Computed values

1. AgZnGaSe3 (space group P1, No. 1): DFT (PBEsol) shear modulus (VRH average) 21.72 GPa, modulus of elasticity (Hill average) 58.28 GPa, νH 0.342, longitudinal sound velocity vl (polycrystalline) 4.011 km s⁻¹, transverse acoustic velocity vT in polycrystalline form 1.968 km s⁻¹, Debye temperature ΘD from the average sound velocity 229.1 K
2. LuScTa2O8 (space group P2, No. 3): r2SCAN meta-GGA shear modulus (VRH average) 70.37 GPa, modulus of elasticity (Hill average) 185.7 GPa, mixing energy relative to ScTaO4 and LuTaO4 in the P2/c structure 9.710 meV per atom, νH 0.319, longitudinal sound velocity vl (polycrystalline) 5.720 km s⁻¹, transverse acoustic velocity vT in polycrystalline form 2.947 km s⁻¹
3. Al2InSb3 (space group Cmc21): DFT (PBEsol) shear modulus (VRH average) 25.54 GPa, modulus of elasticity (Hill average) 65.49 GPa, mixing energy relative to InSb and AlSb in the P63mc structure -0.697 meV per atom, νH 0.282, Vickers hardness HV from an empirical formula 3.857 GPa, longitudinal sound velocity vl (polycrystalline) 4.194 km s⁻¹
4. Zr4GeC2As (space group P-6m2, No. 187): PET-OMat-S (machine-learned potential) shear modulus (VRH average) 84.13 GPa, modulus of elasticity (Hill average) 211.6 GPa, elastic constant C11 234.9 GPa, elastic constant C12 91.66 GPa, elastic constant C13 103.3 GPa, elastic constant C33 244.5 GPa